Formula; Space group; expt.; Method; Formation energy from the elements [eV/atom]
MgTiO3; Pm-3m; MgTiO3 (R-3): formation enthalpy -1573.6 kJ/mol; SevenNet-l3i5 (machine-learned potential); -2.51